Simulation summary

GGA-PBEsol predicts that grain-boundary diffusion of F in the Σ9 (114)[1-10] symmetric tilt boundary of bcc W (remark: the same calculation in r2SCAN missed its lab check) has a substitutional F energy relative to the most stable F site there of 1.04 eV and an interstitial F energy relative to the most stable F site there of 0.00 eV.
GGA-PBEsol gives F migration along the Σ5 (210)[001] symmetric tilt grain boundary in fcc Ir (remark: the same calculation in r2SCAN missed its lab check) a substitutional F energy relative to the most stable F site there of 0.00 eV, a relative energy of the substitutional F–vacancy pair on Ir sites, referenced to the most stable F state there of 0.70 eV and an interstitial F energy relative to the most stable F site there of 0.26 eV.
RPBE predicts that migration of F along a Σ3 [1-10](111) symmetric tilt grain boundary in fcc-Cu (remark: the same calculation in r2SCAN missed its lab check) has a substitutional F energy relative to the most stable F site there of 0.00 eV, a relative energy of the substitutional F–vacancy pair on Cu sites, referenced to the most stable F state there of 0.39 eV and an interstitial F energy relative to the most stable F site there of 0.82 eV.